crystal	symmetry	case	theory	remark	result
YHf2Co3	P4/mmm	-	EV93	doubtful	density of states within about 0.2 eV of the Fermi level 0.420 states/eV per atom; largest spin moment on one atom 1.007 μB
LiSc4Ir2	R-3m	-	MACE-MPA-0 (machine-learned potential)	-	elastic constant C44 43.94 GPa; Poisson's ratio (Hill average) 0.352; longitudinal speed of sound in a polycrystal 4.465 km/s; transverse speed of sound in a polycrystal 2.136 km/s; elastic Debye temperature 266.8 K
Mg2AuInS4	I-42m	+3% biaxial strain in the (001) plane, other dimensions held	PBEsol	-	energy relative to the unstrained cell 16.45 meV/atom; mean in-plane stress, positive in tension 3.653 GPa
Ru5ZrSi4	P4/mmm	-	MACE-MPA-0 (machine-learned potential)	-	volume 13.6 Å³/atom
SnBa6O8	Fm-3m	+3% isotropic strain within the (001) plane	HSE06	-	calculated smallest direct gap 2.736 eV; mean in-plane stress, positive in tension 3.635 GPa
Mn4YLaSi4	Cmmm	-	PET-OMat-S (machine-learned potential)	-	lowest optical phonon at the zone centre (negative if imaginary) 110.2 cm⁻¹
Ni5Co7	Pmm2	ε = +3% along [001], all other strain components zero	PBEsol	-	mean distance to the nearest neighbour 2.441 Å; shortest distance from Ni to its first shell of neighbours 2.445 Å; longest distance from Ni to its first shell of neighbours 2.511 Å
Cu3AgSn2S4Se2	P1	-	PET-OMat-S (machine-learned potential)	-	energy of formation -0.30 eV/atom
BiMnKCl6	P312	magnetic ordering: ferromagnetic	LDA	doubtful: it relaxed to a cell whose proportions differ from the given one's by over 8%	volume 27.0 Å³/atom
Al4Ag2PtRh	P4mm	-	PBEsol	-	lowest optical phonon at the zone centre (negative if imaginary) 51.50 cm⁻¹
CoPt3Ni4	C2/m	-	r2SCAN	-	net moment 0.76 μB/atom
NbRhPtPd	P4mm	-	PET-OMat-S (machine-learned potential)	-	volume 15.7 Å³/atom
BiSn3Cu4Ba2	P-4m2	-	PBEsol	-	energy of formation -0.35 eV/atom
Bi2Fr9Sb	Immm	-2.25% biaxial (010) strain at constant perpendicular cell length	HISS+SOC	doubtful: the gap is so narrow that the bands may be crossed or inverted	calculated band gap 0.09 eV
NiCaSi2	P6_3/mmc	-	HSE06	without LO-TO splitting	top optical phonon 340 cm-1
Ge2SnSi3C6	P1	-	PBEsol	-	volume 12.1 Å³/atom